Calculated properties

## Au2MoZr3 (P4/mmm)
PBEsol results
atomic volume: 18.9 Å^3/atom

## Al3Ga2InAs6 (P3m1)
PBEsol results
atomic volume: 23.6 Å^3/atom

## ScY2Ga2N5 (R3m)
r²SCAN+D3(BJ) results
atomic volume: 14.5 Å^3/atom

## CuLaTe2 (Pmma)
PBEsol results
atomic volume: 31.3 Å^3/atom